Calculated properties

Calculations on tetragonal Ti$_2$FeGa$_2$ (space group I4$_1$/amd) with r²SCAN yield a number of electrons in occupied 3d states per Ti atom of 2.9, a centre of gravity of the occupied Ti 3d states with respect to the Fermi energy of -1.84 eV, a number of electrons in occupied 3d states per Fe atom of 7.0, a centre of gravity of the occupied Fe 3d states with respect to the Fermi energy of -1.77 eV, a number of electrons in occupied 4s states per Ga atom of 1.2 and a centre of gravity of the occupied Ga 4s states with respect to the Fermi energy of -7.03 eV.

With r²SCAN, we obtain for Ni12GeSb3 (space group P4/mmm) a number of electrons in occupied 3d states per Ni atom of 8.9, a centre of gravity of the occupied Ni 3d states with respect to the Fermi energy of -2.11 eV, a number of electrons in occupied 4s states per Ge atom of 1.5, a centre of gravity of the occupied Ge 4s states with respect to the Fermi energy of -9.98 eV, a number of electrons in occupied 4p states per Ge atom of 3.1 and a centre of gravity of the occupied Ge 4p states with respect to the Fermi energy of -5.01 eV.